Formula; System; Functional; Remark; Solution energy (taking up wurtzite InN and giving off wurtzite AlN) [eV per In]
unsupported (0001) nanosheet of 7 cation layers taken from the wurtzite polymorph of AlN (P6_3mc); 2×2 cell, with 3 × (OH⁻ added on the positive face and H⁺ added on the negative face), doped with 1 In for Al per 33 Å² cell, dopants in the outermost cation layer at the polarization's positive face; PBEsol on r²SCAN+rVV10 geometries; not checked against measurements; -0.321